DFT results

Crystal	Case	Method	Remark	⁹⁹Tc Fermi-contact hyperfine constant [MHz]	Technetium-99 anisotropic hyperfine coupling b (A∥ = a + 2b) [MHz]
bixbyite In₂O₃	Tc-on-In substitution, charge +1, spin 3/2, on the In site with 6 O at a mean 2.18 Å, about S6 symmetry, nucleus: Tc with 6 O at 2.04 Å, part of the defect and with the most spin	DD-PBE0 on HSE06 geometries	transition-metal guests' couplings missed their lab check; the orbital term is left out, and may be large	-320	7.99